| formula | case | theory | remark | core-level Hf 4f7/2 binding energy (from the vacuum level of the adsorbate-free surface, calibrated to one measured line) [eV] |
|---|---|---|---|---|
| amorphous HfO2 with a surface fluorine density of 6.7 nm⁻² | surface Hf atom (bonded to 3 O and 4 F, and to N of the adsorbate; 2.6 Å below the adsorbate-free surface's top heavy atom) beside intact adsorbed SiMe2(NMe2)2, adsorbed at an areal density of 0.84/nm² | HSE06 ΔSCF on r2SCAN+rVV10 geometries | its lab check passed, but had no case like this; one small patch, and a learned potential made the glass; the surface is metastable, as it has a lower form; its calibration, in a metal, may not carry over; less sure for a transition metal in a compound | 22.75 |